{"formula": "Si_Al at the NiAl(110)//Ru(0001) CSL interface", "case": "one solute atom per 0.93 nm², matched at 8:15 surface cells, rotated by 30°, Ru strained by -0.2% and -2.2%", "xc": "DFT (PBEsol)", "remark": "the same calculation in r2SCAN missed its lab check; an idealized interface, with no sites tried inside the Ru; the conductor would break within itself first", "Rice-Wang change in the work of separation per solute atom (negative if embrittling) (solute on the NiAl fracture surface) [eV]": -0.01}
{"formula": "an O vacancy near the interface of amorphous ZrO2 on amorphous Al2O3", "case": "0.1 Å into the amorphous Al2O3 from interface 1, at a site bonded to 1 Al + 2 Zr", "xc": "r2SCAN meta-GGA", "remark": "one site in one model; one charge is only metastable; the glass itself may hold the carrier; the same calculation in HSE06 missed its lab check", "transition level above valence band of amorphous ZrO2 (-1/-2) [eV]": 4.25}
{"formula": "BaTl2", "sg": "P63/mmc", "case": "r2SCAN structure", "xc": "r2SCAN + SOC + Boltzmann transport with a constant mean free path", "remark": "the same calculation in r2SCAN missed its lab check; the mean Hall coefficient's sign depends on the scattering that is assumed", "apparent carrier density from the size of the mean Hall coefficient at 295 K [×10²² cm⁻³]": 0.0961, "Hall mobility at 295 K per nm of mean free path [cm²/(V s)]": 4.39}
{"formula": "sapphire (Al2O3)", "case": "nitrogen interstitial (N(i)), charge +1, spin 1, about C1 symmetry, nucleus: O with 1 N at 1.26 Å and 2 Al at 1.86 to 2.16 Å, 1.26 Å from the atom with the most spin", "xc": "HSE06 hybrid DFT", "remark": "a lower, rearranged state exists; the ground state is unsure", "principal ¹⁷O hyperfine value (smallest in size) [MHz]": -25.8, "principal ¹⁷O hyperfine value (middle in size) [MHz]": 28.1, "principal ¹⁷O hyperfine value (largest in size) [MHz]": -77.5, "core-polarization part of the isotropic ¹⁷O hyperfine coupling [MHz]": 42.9}
{"formula": "wurtzite-structure ZnO with 66.7% of its cation sites occupied by Mg", "case": "(0001) film at 0% biaxial strain, one quasi-random Mg32Zn16O48 cell, uniform polarization reversal through the layered hexagonal structure", "xc": "r2SCAN+rVV10", "remark": "not checked against measurements", "switching barrier [meV per formula unit]": 134.8, "energy of the reversed state relative to the start, with the dopants left in place [meV per formula unit]": -0.2}
{"formula": "interstitial O solute at the asymmetric 52.2° Σ75 (3 -4 0)/(2 -11 10) boundary in fcc Ir", "case": "site ranked 2 of 132 from the most stable by a learned potential, 0.9 solute atoms per nm²", "xc": "PBEsol + Landauer transport", "remark": "the same calculation in r2SCAN missed its lab check on pure metals' clean boundaries", "specific resistance added to the clean boundary's [fΩ m²]": 0.007, "specific resistance [fΩ m²]": 0.580, "mean electron reflection probability (incident from the (3 -4 0) grain) [%]": 54.6, "mean electron reflection probability (incident from the (2 -11 10) grain) [%]": 53.9, "Landauer conductance per area [×10¹⁵ S/m²]": 0.9354}
{"formula": "layered hexagonal AlN with buckling suppressed by constraint", "case": "clamped to the wurtzite phase's (0001) plane at 0% biaxial strain", "xc": "r2SCAN+rVV10", "mean Bader charge of Al [e]": 2.53, "mean Bader charge of N [e]": -2.53}
{"formula": "hydrogen-covered (110) surface of silicon", "case": "neutral Al atom on Si's site, 1.25 nm² cell", "xc": "r2SCAN+rVV10", "remark": "this method missed its lab check", "segregation energy from the sixth atomic layer to the top atomic layer (negative if favourable) [eV]": 0.24, "segregation energy from the sixth atomic layer to the second atomic layer (negative if favourable) [eV]": 0.04, "segregation energy from the sixth atomic layer to the third atomic layer (negative if favourable) [eV]": 0.02, "segregation energy from the sixth atomic layer to the fourth atomic layer (negative if favourable) [eV]": -0.01, "segregation energy from the sixth atomic layer to the top atomic layer, with that site's H gone to the gas as ½ H2 (negative if favourable) [eV]": -0.08}
{"formula": "gas-phase dissociation 4-MeC6H4NH2 → C7H8N (SMILES Cc1ccc([NH])cc1) + H", "case": "parent molecule: 4-methylaniline", "xc": "B2GP-PLYP-D3(BJ)//ωB97X-D3(BJ)", "remark": "not checked against measurements; spin-contaminated", "bond dissociation energy at 0 K [eV]": 3.93}
{"formula": "antipolar orthorhombic (Pbca) ZrO2 with Gd on 6.25% of the cation sites and compensating vacancies on 1.56% of the O sites", "case": "clamped to the polar phase's (111) plane at -1% biaxial strain, in its own lowest orientation, one quasi-random Zr30Gd2O63 cell", "xc": "r2SCAN+rVV10", "remark": "not checked against measurements; 4f levels left out", "calculated band gap (counting any defect levels) [eV]": 3.77}
{"formula": "amorphous phase of In-Ga-Zn-O with 3:1:1 cation stoichiometry", "case": "O atom (bonded to 2 Ga and 1 Zn; 2.58 Å from the defect) at an O vacancy holding one H (charge +1; as H on metal; the missing O was bonded to 2 In and 1 Ga; nearest metals Ga at 1.6 Å, In at 2.2 Å, In at 2.6 Å, In at 3.2 Å and In at 3.6 Å)", "xc": "HSE06 on r2SCAN geometries", "remark": "such values missed their lab check; a learned potential made the glass", "quadrupole coupling C_Q of ¹⁷O [MHz]": -4.44}
{"formula": "gaseous Cu(S2CNMe2)2", "case": "from the crystal with space group C2/c, 4 formula units per primitive cell", "xc": "r2SCAN on an unrelaxed geometry taken from a crystal", "energy of the S = 3/2 state relative to the S = 1/2 state [kJ/mol]": 325}